Simulation summary

* V₃Cu in Cmmm, at 10 GPa: HSE06 min. optical phonon freq. at Γ (imag. as negative) 87.99 1/cm
* CaIn₂O₄ in Fd-3m: PBEsol compression modulus 131 GPa
* Zn₂PN₃ in Cmc2₁, [100] axis strained uniaxially by +2%: r2SCAN+D3(BJ) computed lowest direct bandgap 3.857 eV
* TaAgCu₂ in P4/mmm: r2SCAN (remark: doubtful) bulk resistivity at room temperature 26.6 micro-ohm cm
* Mo₂PtAu in Cmmm: r2SCAN atomic volume 15.6 Å^3/atom
* In3GaP3As in Amm2, +2% biaxial strain in the (001) plane: HSE06 lattice constant a 4.217 angstrom, b lattice parameter 8.421 angstrom, cell parameter along the c axis 11.47 angstrom, crystallographic density Dx 4.745 g/cm³, mean distance to the closest neighbouring atom 2.491 angstrom, min. Ga–1NN distance 2.415 angstrom
* InGa3Te3Se in P3m1, -1.5% biaxial strain in the (0001) plane: rVV10 min. optical phonon freq. at Γ (imag. as negative) 16.58 1/cm
* SnPbSeTe in Pmm2: HSE06 computed lowest direct bandgap 0.636 eV
* GaAlP₂ in C2/m, at 0.5 GPa: PBEsol min. optical phonon freq. at Γ (imag. as negative) 70.17 1/cm
* NbRhIr₂ in P4/mmm: SevenNet-l3i5 (machine-learned potential) E_f -0.55 eV/atom
* zinc-blende SiGe in F-43m, +1.5% uniaxial strain along [110]: HSE06 min. optical phonon freq. at Γ (imag. as negative) 415.6 1/cm
* Si5Sn in P3m1: LAK electron effective mass m* 0.31 m₀
* chalcopyrite CuTlSe₂: B1WC (remark: doubtful: the k-mesh, or the interpolation on it, may be too coarse) computed electronic band gap 0.31 eV
* InAl₃N₂As₂ in P3m1, [1-100], [11-20] shear strain component = +3.6%: HSE12s electronic DOS in a window of about ±0.2 eV centered on the Fermi energy 0.034 states/eV per atom, energy difference ΔE with respect to the unstrained lattice 2.733 meV atom⁻¹, tangential stress 1.387 GPa
* Sr2Mg2CdAgSn4 in C222: PET-MAD-S 1.6 (machine-learned potential) Hill shear modulus 24.64 GPa, E_VRH 62.53 GPa, max. Γ phonon freq. (computed cell) 236.8 1/cm, enthalpy of mixing ΔH_mix from the I-4m2 end members SrMgAgSn₂ and SrMgCdSn₂ -4.170 meV atom⁻¹, VRH Poisson's ratio 0.269, polycrystalline longitudinal elastic wave velocity vl 3.729 km/s
* CdBeZn₂S₄ in R3m: r2SCAN atomic volume 19.6 Å^3/atom
* NaFeSe2 in I-4m2: MACE-MPA-0 (machine-learned potential) (remark: not the ground state; without LO-TO splitting) ω_max(Γ) 206 1/cm
* Au₂ZnSiTe₄ in I-42m: PBEsol min. optical phonon freq. at Γ (imag. as negative) 23.80 1/cm
* TiAuZnAl in F-43m: AM05 atomic volume 15.5 Å^3/atom
* MgYPtGe₂ in I-4m2: WC (remark: without LO-TO splitting) ω_max(Γ) 313 1/cm
* La₂C in P-3m1: PBEsol bulk resistivity × MFP, basal plane 19.29 10⁻¹⁶ Ω m², ρ × λ parallel to the c axis 26.00 10⁻¹⁶ Ω m²
* PtAu in Pmmn: r2SCAN electronic DOS in a window of about ±0.2 eV centered on the Fermi energy 0.944 states/eV per atom, mean Fermi speed 3.775 10⁵ m/s, free-carrier plasma energy averaged over all directions 6.065 eV, ρ0λ averaged over transport directions 8.087 10⁻¹⁶ Ω m², energy relative to the CuPt-type phase 31.69 meV atom⁻¹
* MgHfN₂ in R-3m: PBEsol atomic volume 11.1 Å^3/atom
* Bi₄TeSO₁₂ in C222: PBEsol+D3(BJ) (remark: doubtful: it includes the strain energy of another functional's geometry) enthalpy of mixing ΔH_mix from the Ccce end members Bi₂TeO₆ and Bi₂SO₆ 25.11 meV atom⁻¹